First-principles data

Y2PtCu (Fm-3m) / DFT-r2SCAN / atomic volume 20.9 Å³ per atom
strontium plumbate (SrPbO3) (R-3) / a calculation of effective masses (r²SCAN on HSE06's structure, without spin-orbit coupling) / average effective mass of holes 4.22 m₀ / electron density-of-states effective mass 0.39 m₀ / electron effective mass in the lightest direction 0.37 m₀ / effective electron mass mn* in the direction of largest mass 0.49 m₀ / vertical energy gap from the conduction band edge to the next band up 2.71 eV / density of states effective mass of holes mdh 15.64 m₀
Li2BaSrSb2 (P63/mmc) / r²SCAN+rVV10 / net magnetic moment μ 0.00 μB/atom
LuScNi2B8 (Amm2) / DFT-PBEsol / E_f -0.60 eV per atom
LiPbO(OH) (P4/nmm) / rev-vdW-DF2 / net magnetic moment μ 0.00 μB/atom
In2O2(CO3) (P1) / DFT-r2SCAN / me* 0.36 m₀
Cs4RbAu2Cl3 (P4/mmm) / r²SCAN+rVV10 / E_f -1.51 eV per atom
silver copper sulfide (AgCuS) (Cmcm) / DFT-r2SCAN / largest principal effective mass of holes 2.465 m₀ / VB1–VB2 splitting at the VBM 0.38 eV / average effective mass of the heavier carrier 0.67 m₀
PbO (Pnma) / r²SCAN+rVV10 / calculated energy gap 2.05 eV [experiment: PbO (phase not stated): band gap 2.8 eV]
ScZr3Fe8 (R3m) / DFT-r2SCAN / max. atomic moment 2.52 Bohr magnetons / saturation magnetisation μ_0M_s 0.92 T / unsigned degree of spin polarisation at EF 1 % / energy of the lowest non-ferromagnetic order relative to the ferromagnetic state 88 meV per magnetic atom
KHCl2 (Pnnm) / DD-r²SCANH / calculated energy gap 9.35 eV
Ag4SeS (Amm2) / DD-RSH-CAM with spin-orbit coupling / calculated energy gap 1.87 eV
RhSeCl (P63mc) / r²SCAN+rVV10 / E_f -0.76 eV per atom
ZnBe4S5 (Imm2), temperature: 300, bands: hse06, carriers: holes, doping: 19 / strained cells' stresses (r²SCAN) / AMSET input longitudinal modulus 174 GPa
cesium sulfide (Cs2S) (P-3m1) / r²SCAN+rVV10 / E_f -1.15 eV per atom [experiment: Cs2S (Pnma): formation enthalpy -339 kJ/mol (298 K)]
post-perovskite CaPtO3 / DFT-HSE06 / calculated energy gap 3.09 eV
Na2AlSi (P4/nmm), compare: mixture / DFT (LDA) / LDA-calculated energy gap 0.00 eV
LiMgAs (F-43m) / r²SCAN+rVV10 / lowest optical phonon frequency at Γ 253 cm-1 / highest vibrational frequency 351 cm-1
LaNi5Sb3 (Pnma) / DFT-r2SCAN / net magnetic moment μ 0.00 μB/atom
ScAlB4 (P6/mmm) / DFT-PBEsol / logarithmic average phonon frequency ω_log 51.3 meV / λ × mean-squared phonon energy 1048 meV²
HfIrTe (F-43m) / rev-vdW-DF2 / ρ_calc 12.56 g cm⁻³ / energy above the lowest-energy combination of other phases 399 meV per atom / total DOS at the Fermi energy 1.83 per eV per atom
Li2MnZr2I12 (P-31m) / r²SCAN+rVV10 / ρ_calc 4.86 g cm⁻³ / energy above the lowest-energy combination of other phases 34 meV per atom / cohesive energy per atom 3.19 eV per atom
NaYI4 (P2/m) / vdW-DF-cx / atomic volume 39.1 Å³ per atom
Cs2Ni3S4 (Fmmm) / DFT-HSE06 / calculated Eg (direct) 2.80 eV
BaLaIn2 (Cmmm) / DFT-PBE / E_f -0.47 eV per atom
Li3NbO4 (I-43m) / DFT-HSE06 / calculated Eg (direct) 5.65 eV / ρ_calc 4.00 g cm⁻³
KAcSiTe4 (P21) / r²SCAN+rVV10 / me* 0.71 m₀
calcium metatantalate (CaTa2O6) (Pnma) / DFT-r2SCAN / calculated energy gap 4.09 eV [experiment: CaTa2O6 (phase not stated): band gap 4.0 eV]
ReSbO6 (R-3) / DFT-HSE06 / calculated Eg (direct) 3.49 eV
BaCaNb4O8 (P21/m) / DFT-r2SCAN / calculated Eg (direct) 1.09 eV
Ag3TeI (Pmmn) / r²SCAN+rVV10 / electron density-of-states effective mass 0.17 m₀ / electron effective mass in the lightest direction 0.15 m₀ / effective electron mass mn* in the direction of largest mass 0.21 m₀ / vertical energy gap from the conduction band edge to the next band up 0.52 eV / density of states effective mass of holes mdh 1.01 m₀ / hole effective mass in the lightest direction 0.22 m₀
Ba2PbNbO6 (Fm-3m) / DFT-r2SCAN / calculated energy gap 0.00 eV